a-In-Zn-O (cation ratio In:Zn = 1:3), Zn atom (bonded to 4 O; 2.66 Å from the defect) at an O vacancy (charge 0; the missing O was bonded to 2 In and 1 Zn; nearest metals Zn at 1.6 Å, In at 1.9 Å, In at 2.3 Å, Zn at 2.7 Å and Zn at 3.1 Å) by r2SCAN (remark: such values missed their lab check; a learned potential made the glass; it may ionize in a larger cell) -> quadrupole coupling C_Q of ⁶⁷Zn 18.9 MHz, field-gradient asymmetry η 0.71